DFT results

crystal, symmetry, theory, result
orthorhombic V4AuAl3, Immm, r2SCAN meta-GGA, vanadium 3d occupation number per atom 4.0; E_F-referenced center of mass of the occupied V 3d partial DOS -1.41 eV; gold 5d occupation number per atom 9.5; E_F-referenced center of mass of the occupied Au 5d partial DOS -5.83 eV; aluminum 3p occupation number per atom 2.4; E_F-referenced center of mass of the occupied Al 3p partial DOS -3.62 eV
rhombohedral BaB2H6, R3m, r2SCAN+rVV10 shifted to the HSE06 gap, static refractive index n(0) 1.78; optical permittivity ε_opt 3.18; refractive index at 589 nm 1.82; optical anisotropy Δn in the long-wavelength limit 0.060; birefringence value (Δn) at λ = 589 nm 0.062; V_d 34